Formula & Case & Functional & Remark & Electronic density of states D(E$_{F}$) in cation layer 1 [per eV per cation] & Electronic density of states D(E$_{F}$) in cation layer 2 [per eV per cation] & Electronic density of states D(E$_{F}$) in cation layer 3 [per eV per cation] & Electronic density of states D(E$_{F}$) in cation layer 4 [per eV per cation] & Electronic density of states D(E$_{F}$) in cation layer 5 [per eV per cation] & Electronic density of states D(E$_{F}$) in cation layer 6 [per eV per cation] \\
\hline
polar o-phase (Pca21) Hf$_{0.5}$Zr$_{0.5}$O$_{2}$ (001) layer between two grounded Si-terminated CoSi$_{2}$ (001) contacts & 8 cation planes thick, ordered alloy, fluorite-type CoSi2 strained to fit the film, abrupt single-domain model, polarization counted from cubic fluorite, with 1/2 F added for each outermost cation at its top interface, polarized away from the top interface, planes counted from the interface that the polarization points away from & r²SCAN+rVV10 & not checked against measurements; the electrode is strained by up to 5.1%; an electrode reconstructed & 0.016 & 0.00063 & 4.7e-05 & 5.7e-06 & 3e-05 & 0.00042 \\
short-circuited TiN(111)/Pca2_1-Hf$_{0.5}$Zr$_{0.5}$O$_{2}$(001)/TiN(111) heterostructure with each electrode terminated by its N plane & 8 cation planes thick, ordered alloy, rock-salt TiN strained to fit the film, abrupt single-domain model, polarization counted from cubic fluorite, with 1/2 O removed for each outermost cation at its top interface, polarized toward the top interface, planes counted from the interface that the polarization points away from & r²SCAN+rVV10 & not checked against measurements; an electrode reconstructed & 0.00034 & 2e-05 & 1.4e-06 & 1.5e-06 & 1.7e-05 & 0.00025 \\